According to PBEsol, Cs2 F7 Pa1 (001) (C2/c) (10.4 Å film) has a conduction band minimum below the vacuum level of 3.60 eV.
At the PET-OMat-S (machine-learned potential) level, Ir1 Sb1 Zr1 (P-42m) shows a B0 of 137 GPa.
At the MS-PBEl level, Ge1 Te3 Ti1 (R-3) (remark: doubtful: it includes the strain energy of another functional's geometry) shows an E_f of -0.39 eV atom⁻¹.
At the optB88-vdW level, neutral S_{i} in In2 Nb1 S6 Ta2 (C2) (33-atom cell, from the pure elements) (remark: doubtful: it includes the strain energy of another functional's geometry) shows an E_f of 0.68 eV.